First-principles data

According to r²SCAN, Am2Be2GeO7 (space group P-42_1m, No. 113) has an electron effective mass in the ab plane of 8.4 m₀. At the r2SCAN+rVV10 level, C15H30O4 (space group P1, No. 1) shows a me* (9° from [101]) of 1.1 m₀, an electron effective mass at 10° from the normal to the ac plane of 1.4 m₀ and a me* (8° from [10−1]) of 1.6 m₀. At the r2SCAN+rVV10 level, Na3Sn2TaSe6 (space group C2/m) shows an electron mass parallel to the b-axis of 1.1 m₀, a me* at 7° from a of 1.4 m₀ and a me* at 7° from the ab-plane normal of 2.3 m₀. At the r²SCAN level, AlTi2V2S8 (space group Imm2) shows an electron mass parallel to the b-axis of 0.52 m₀ and a me*[100] of 0.66 m₀. At the r2SCAN+U level, Fe2MgNbO6 (space group P1, No. 1) shows a me* at 21° from a of 5.8 m₀, an electron effective mass at 11° from the b axis of 6.8 m₀ and a me* at 8° from the ab-plane normal of 18 m₀. At the r2SCAN+rVV10 level, C17H14FIO2S (space group P-1, No. 2) shows a me* at 8° from a of 11 m₀, a me* (20° from [1−10]) of 16 m₀ and a me* at 12° from the ab-plane normal of 34 m₀. At the r²SCAN level, Gd2Mo4O15 (space group P-1, No. 2) shows an electron effective mass at 17° from the c axis of 12 m₀ and an effective electron mass at 21° to the a* axis of 20 m₀. According to r2SCAN+rVV10, C16H10BrFO (space group P-1, No. 2) has a me* (28° from [101]) of 11 m₀, a me* (8° from [1−1−1]) of 24 m₀ and a me* (17° from [110]) of 31 m₀. At the r²SCAN level, AgF8Na2Rh (space group Cmmm, No. 65) shows an electron mass parallel to the b-axis of 31 m₀ and a me*[100] of 34 m₀. At the r2SCAN+U level, La3MoO7 (space group Cmcm) shows an effective electron mass in the c direction of 0.84 m₀, an electron mass parallel to the b-axis of 1.2 m₀ and a me*[100] of 2.1 m₀. According to r2SCAN+rVV10, AuCl2K (space group R-3m, No. 166) has an electron effective mass in the ab plane of 1.4 m₀ and an effective electron mass in the c direction of 0.27 m₀. According to r2SCAN+U+rVV10, TlVCl4 (space group I41/amd) has an electron effective mass in the ab plane of 8.3 m₀ and an effective electron mass in the c direction of 8.3 m₀. According to r2SCAN+rVV10, B3H12N (space group Cmcm, No. 63) has a me*[100] of 0.64 m₀, an effective electron mass in the c direction of 1.0 m₀ and an electron mass parallel to the b-axis of 1.4 m₀. According to r²SCAN, CeN4PuSr2 (space group P2/m, No. 10) has a me* at 2° from a of 3.8 m₀, an electron mass parallel to the b-axis of 5.5 m₀ and a me* at 2° from the ab-plane normal of 8.5 m₀. According to r²SCAN, Tl2B4O7 (space group P-1) has a me* (20° from [1−10]) of 2.3 m₀, a me* (25° from [110]) of 6.0 m₀ and an electron effective mass at 16° from the c axis of 12 m₀. At the r²SCAN level, K2O6PaSb (space group P4/mmm, No. 123) shows an electron effective mass in the ab plane of 1.6 m₀ and an effective electron mass in the c direction of 0.81 m₀. At the r²SCAN level, Ca3Cl2GeO4 (space group Pnma, No. 62) shows a me*[100] of 0.45 m₀, an effective electron mass in the c direction of 0.46 m₀ and an electron mass parallel to the b-axis of 0.50 m₀. At the r²SCAN level, InK3O8V2 (space group P-3m1, No. 164) shows an electron effective mass in the ab plane of 4.0 m₀. At the r2SCAN+rVV10 level, YAgTeS (space group R-3m) shows an electron effective mass in the ab plane of 0.73 m₀ and an effective electron mass in the c direction of 0.79 m₀. At the r²SCAN level, Zn2SnSiN4 (space group I-4) shows an electron effective mass in the ab plane of 0.22 m₀ and an effective electron mass in the c direction of 0.23 m₀. At the r2SCAN+rVV10 level, PtS8Ti3 (space group R-3m, No. 166) shows an electron effective mass in the ab plane of 0.37 m₀ and an effective electron mass in the c direction of 2.3 m₀. According to r²SCAN, AgO4PtSc (space group Imma, No. 74) has an electron mass parallel to the b-axis of 0.74 m₀, a me*[100] of 0.92 m₀ and an effective electron mass in the c direction of 0.99 m₀. At the r²SCAN level, CaF8Y2 (space group P4/mmm, No. 123) shows an electron effective mass in the ab plane of 1.9 m₀ and an effective electron mass in the c direction of 4.7 m₀. At the r2SCAN+rVV10 level, AcBr2NaO (space group P4/nmm, No. 129) shows an electron effective mass in the ab plane of 0.45 m₀. At the r2SCAN+rVV10 level, Br8KNaNp2 (space group P-1, No. 2) shows an effective electron mass in the c direction of 11 m₀. When BaTiO3 (P4mm) is measured, the electron mass is 6.5 m_e (n-type). At the r²SCAN level, BaTiO3 (space group C2/c) shows a me* at 6° from the ab-plane normal of 9.2 m₀, an electron mass parallel to the b-axis of 19 m₀ and a me* at 6° from a of 28 m₀. According to r2SCAN+rVV10, H6Na2O6Pb (space group R-3, No. 148) has an electron effective mass in the ab plane of 0.52 m₀ and an effective electron mass in the c direction of 0.63 m₀. According to r2SCAN+rVV10, KPdRbS2 (space group Imm2, No. 44) has a me*[100] of 0.46 m₀, an electron mass parallel to the b-axis of 0.78 m₀ and an effective electron mass in the c direction of 17 m₀. According to r2SCAN+U+rVV10, CaCl8Co2Tl (space group P-1, No. 2) has an electron effective mass at 7° from the b axis of 7.0 m₀, a me* at 8° from the ab-plane normal of 20 m₀ and an effective electron mass at 18° to the a* axis of 39 m₀. At the r2SCAN+rVV10 level, As2CrKOSe6 (space group C2, No. 5) shows an electron mass parallel to the b-axis of 0.65 m₀, an effective electron mass at 12° to the a* axis of 0.74 m₀ and an electron effective mass at 12° from the c axis of 1.1 m₀. According to r2SCAN+U, CoF2 (space group Pnma) has an electron mass parallel to the b-axis of 12 m₀ and an effective electron mass in the c direction of 24 m₀. At the r2SCAN+U level, wolframite-type MnO4Re shows a me* (20° from [101]) of 2.1 m₀, an electron mass parallel to the b-axis of 3.5 m₀ and a me* at 21° from a of 4.5 m₀.